Compound, Space group, System, Method, Remark, Result
the gas-phase reaction MoHBr5 → MoBr4 + HBr, -, -, CCSD(T)//PBE0-D3(BJ), not checked against measurements, enthalpy of reaction at 298 K -96.2 kJ/mol
gas-phase reaction AlH2(hfac) → AlH(hfac) + H, -, hfac: hexafluoroacetylacetonate, a collision-limit estimate on PBE0-D3(BJ) with Lindemann falloff, not checked against measurements, "log k upper limit (base 10, k in s⁻¹) at 300 °C and 100 Pa N2 -7.1"
hafnium-alloyed rutile TiO2 containing 6 Hf in place of Ti per 8 formula units, -, "single SQS, relaxed to zero stress, space group Cm, ideal rutile axes a ≤ b, single domain, 0 K, constant strain", r2SCAN+rVV10 with PBEsol's Born charges and ε∞, "this method missed its lab check; the cell is polar, so this may be a frozen ferroelectric's response; undoped rutile TiO2 comes out much too soft", ⟨εs⟩ 36.2; static κ along the a axis 36.1; zero-frequency dielectric constant for E ∥ b 36.1; c-axis static κ 36.5
the gas-phase dissociative ionization e⁻ + SiHEt2 → SiEt2⁺ + H + 2 e⁻, -, -, ωB97M-V//ωB97X-D3(BJ), not checked against measurements, thermodynamic threshold energy at 0 K 10.21 eV
N_O in amorphous In-Ga-Zn-O (In:Ga:Zn = 10:1:1), -, "in place of an O atom that had three In nearest neighbors at 2.01, 2.12 and 2.14 Å", DFT (r2SCAN), "a learned potential made the glass; not checked against measurements, and a related check on crystals missed; a single hole may be bound too weakly; one site in one model", donor ionization energy (1+/0) 0.46 eV; (0/1-) level's depth below the conduction band minimum 0.05 eV; (1+/0) level relative to the valence band maximum 0.58 eV; acceptor ionization energy (0/1-) 0.98 eV
the gas-phase ion-pair formation e⁻ + MoO(Me-amd) → Mo(Me-amd)⁺ + O⁻ + e⁻, -, "Me-amd: N,N'-dimethylacetamidinato", r2SCAN-D4//ωB97X-D3(BJ), not checked against measurements, thermodynamic threshold energy at 0 K 11.02 eV
"δ-Ni2Si(100) (axes b < a < c), Ni-terminated: cyclo[CH(CH2CH3)CH2CH2CH2CH2]* → cyclo[C(CH2CH3)CH2CH2CH2CH2]* + H*", -, -, harmonic transition-state theory on rev-vdW-DF2, this method missed its lab check on barriers, "lg(k_fwd/s⁻¹) at 200 °C 3.8; lg(k_fwd/s⁻¹) at 300 °C 5.3; lg(k_fwd/s⁻¹) at 400 °C 6.3; lg(k_rev/s⁻¹) at 300 °C, site-normalised, unit coverages 8.1; log10 of the reactive sticking coefficient at 300 °C -4.0"
antipolar o-phase of HfO2 with space group P 2_1/b 2_1/c 2_1/a (Pbca), -, "film constrained in plane to the (111) net of the polar phase, biaxially strained by -3%, in its own energetically favored orientation", DFT (LDA), not checked against measurements, shortest pseudocubic lattice parameter 4.902 Å; intermediate pseudocubic lattice constant 4.948 Å; longest pseudocubic lattice constant 5.117 Å
amorphous SiO2 with 4.1 OH per nm², -, "reaction [C2H2N3]* + HfCl4 → Cl* + [C2H2N3]HfCl3 at a full inhibitor layer of 1,2,4-triazole (bound by triazole + OH* → C2H2N3* + H2O; 3.4 per nm²), 1.45 nm² cell", HSE06-D3(BJ)//r2SCAN+rVV10, not checked against measurements; an unconfirmed saddle; one patch of a glass that a learned potential made; the slab has a lower form, "transition-state level, with the zero of energy at the separated reactants 0.24 eV; reaction barrier from the adsorbed state 1.80 eV"
cubic BAs, F-43m, "Sn on B's site, charge +1, atom: B with 4 As at 2.05 to 2.08 Å, 3.5 Å from the defect", r2SCAN ΔSCF, "such values missed their lab check, which had only other elements", B 1s core-level shift relative to the perfect crystal 0.46 eV; initial-state B 1s binding-energy shift with respect to the pristine crystal 0.47 eV; core-hole screening component of the boron 1s XPS chemical shift vs. the defect-free crystal -0.01 eV
amorphous InGaZnO_x (In/Ga/Zn molar ratio 2/1/2), -, "O atom (bonded to 2 In, 1 Ga and 1 Zn; 2.68 Å from the defect) at an O vacancy holding one H (charge -1; as H on metal; the missing O was bonded to 2 In and 2 Zn; nearest metals Zn at 2.0 Å, In at 2.1 Å, In at 2.3 Å, Zn at 2.4 Å and Ga at 2.7 Å)", LAK on r2SCAN geometries, "such values missed their lab check; a learned potential made the glass; it may ionize in a larger cell; metals trap two of the electrons, and in HSE06 such forms are almost never as stable as charge +1", nuclear quadrupole coupling constant C_Q of ¹⁷O 3.29 MHz
polar orthorhombic Hf0.5Zr0.5O2 (space group 29) with cation-site Er at 6.25% and compensating O vacancies on 1.56% of the O sublattice, -, "(001) epitaxial film, -2% biaxial strain, alloy modeled by one Hf15Zr15Er2O63 SQS", DFT (LDA), not checked against measurements, a lattice parameter 5.102 Å; lattice parameter b 4.911 Å; unit-cell edge c 5.116 Å